Computed values

ScHf5C6, (010) film, about 10 Å thick ({110} on the underlying cubic axes), with Ta for the outermost Hf
functional: SCAN+rVV10
electronic density of states near the Fermi level (within about 0.2 eV): 0.466 states/eV per atom

ordered Zr0.5Ti0.5N (P-3m1, trigonal), (10-10) surface, 9.0 Å slab
functional: r2SCAN
surface energy γ: 2.57 J/m²

α-rubidium telluride (Pnma, orthorhombic), (110) surface, 9.4 Å slab
functional: HSE12s+SOC
electron affinity χ: 1.36 eV
experiment: Rb2Te (phase not stated): electron affinity = 0.5 eV

LaPdSi (P213), Sr substituting for La, 1 in 8
functional: r2SCAN
a: 6.472 angstrom
avg. dopant–NN distance (20 neighbors): 3.638 angstrom
ΔV_atom/V_atom: 0.116 %